Simulation summary

Within DFT-PBEsol, ZrVSiGe [Pmm2] (-2.4% (001) biaxial strain) is found to have a largest Ge–ligand distance in the first coordination shell of 2.846 Å and a lattice strain Δd/d$_0$ of the (001) planes of 3.694 %.
Within DFT-PBEsol, the cadmium cobalt oxide CdCoO$_3$ [Pm$\bar{3}$m] is found to have a ρ of 7.164 g cm⁻³, a mean nearest-neighbour distance of 2.006 Å, a cell length a of 3.705 Å and an average distance from the Cd site to its 12 nearest neighbors of 2.620 Å.
Within DFT-PBEsol, carborundum [R3m] is found to have an average DOS within approximately ±0.2 eV of the Fermi level of 0.175 states/eV per atom.
ScIn2GaN4 [Cmmm] (+2.25% uniaxial strain along [001]) was studied in PET-OMat-S (machine-learned potential), where its average volume per atom equals 12.1 Å³ per atom.
Within PET-OMAD-S (machine-learned potential), the tantalum niobium vanadium silicide Ta$_2$NbVSi$_4$ [Pmmm] is found to have an average volume per atom of 14.8 Å³ per atom.
the hafnium titanium nitride HfTi$_3$N$_2$ [Pmn2$_1$] (-2.4% (001) biaxial strain) was studied in DFT-PBEsol, where its average volume per atom equals 12.5 Å³ per atom.
Within PET-OMAD-S (machine-learned potential), the barium calcium bismuth antimonide BaCaBi$_2$Sb$_2$ [Cm] is found to have an average volume per atom of 33.5 Å³ per atom.
Within GLLB-SC, ScGe$_2$SbTe$_5$ [P3m1] is found to have an electron band mass of 0.60 m_0.
Within MACE-MPA-0 (machine-learned potential), the Ta-W-Cr compound TaW$_2$Cr$_2$ [I4/mmm] is found to have a bulk modulus B of 291 GPa.
Within DFT (r2SCAN), Zr3SiO8 [P4/mmm] is found to have a computed energy band gap of 1.09 eV.
Within MACE-MPA-0 (machine-learned potential), the copper gold antimonide Cu$_2$AuSb [F$\bar{4}$3m] is found to have a lowest zone-centre optic mode frequency (negative when imaginary) of 57.28 cm^-1.
Zn$_6$S$_5$Te [P3m1] was studied in HSE06@PBE, where its computed direct band gap equals 1.027 eV.
the hafnium zirconium chloride HfZrCl$_8$ [P2] (+1.5% (001) biaxial strain) was studied in PET-OMAD-S+D3(BJ) (machine-learned potential), where its energy relative to the unstrained structure equals 1.312 meV/atom and its average in-plane stress (tensile positive) equals 0.512 GPa.
Within optB88-vdW, Ag2PbGeTe4 [Ama2] (-2.4% biaxial strain in the (001) plane) is found to have a computed direct band gap of 0.574 eV.
CdSnO3 [C2/m] (+2.4% uniaxial strain along [010]) was studied in DFT (r2SCAN) (remark: doubtful), where its reciprocal of the direction-averaged inverse hole effective mass equals 2.366 m_0.
Within GFN1-xTB (tight binding), SnGeC$_{12}$ [R3m] is found to have an average volume per atom of 7.5 Å³ per atom.